Simulation summary

- orthorhombic ScNiCu [Pnma, no. 62]: DFT-r2SCAN spin polarization of the current (negative for minority spin) 0.00 %, minimum plasma energy ħω_p over all directions 3.11 eV, intraband plasma frequency maximised over crystal directions 4.76 eV, ρ × λ 13.0 10⁻¹⁶ Ω m², best-axis resistivity scaling figure of merit ρ_0 × λ 9.5 10⁻¹⁶ Ω m², worst-axis ρλ product 19.3 10⁻¹⁶ Ω m²